Calculated properties

Formula	Space group	Theory	Energy relative to the composition-weighted average of Al5NAs3Sb and Al5NP3Sb in their Cm forms [meV per atom]
Al5NAs2PSb	Cm	HSE06	-1.515